Calculated properties

Task: estimate the HSE06-D3(BJ)//r2SCAN+rVV10 result for the reaction N-H* + MoO2Cl2 → N-MoO2Cl* + HCl (first ligand exchange) on Si(100)-(2×1) with 0.5 ML NH₂ and 0.5 ML H, one of each per dimer, every NH₂ on the same side of the dimer row (1.18 nm² slab cell) (remark: r2SCAN+rVV10 missed its lab check on barriers).
Answer: activation barrier relative to the adsorbed state 0.53 eV, E_TS relative to separated reactants -0.83 eV, E_b,rev from an intermediate state 0.43 eV and energetic span of the reaction path, desorption included (largest rise from any state to a later one) 1.14 eV

Q: What does RPBE//r2SCAN+rVV10 give for the etch step (*O)3SiF + HF(g) + H2O(g) → (*O)2SiF2 + *OH + H2O(g) (HF breaking the Si-O back bond, with H2O as the proton's relay) on OH-terminated a-SiO₂, 4.1 OH/nm² (site with one Si atom initially bonded to one F (1.59 Å) and three O (1.60, 1.62, 1.63 Å), 1.45 nm² surface cell) (remark: r2SCAN+rVV10 missed its lab check on barriers; a higher saddle may lie on the way; one patch of a glass that a learned potential made; one site of one small amorphous model; the reference surface relaxed to a lower form; the surface is metastable, as it has a lower form)?
A: The activation barrier relative to the adsorbed state is 0.87 eV, the transition state energy with respect to the separated reactants is 0.12 eV and the barrier for the reverse step, starting from the adsorbed products is 0.98 eV.